orthorhombic Sc5Sb2As2S (Imm2, No. 44)
functional: DFT-r2SCAN
density of states within about 0.4 eV of the Fermi level: 0.256 states/eV per atom
energy of mixing from Sc5As4S and Sc5Sb4S in the Immm structure: 36.57 meV/atom